Calculated properties

10 µm zinc-blende SiC layer doped at 4×10¹⁶ cm⁻³ by DFT-PBEsol => energy of formation from the binary constituents 0.0 meV atom⁻¹